Simulation summary

| formula | space group | method | calculated electronic band gap [eV] |
|---|---|---|---|
| Ba2PtCu | R3m | optB86b-vdW | 0.00 |
| AgAuO2 | P21/c | hybrid DFT (HSE06) | 1.82 |